When 3-atom Co cluster on the TiN(111) surface terminated with a monolayer of NH substituting for the next N layer (no reaction with the surface) is calculated with RPBE (remark: the same calculation in r2SCAN+rVV10 missed its lab check; an idealized termination), the energy of the heaped or upright form less the flat-lying form is 2.23 eV.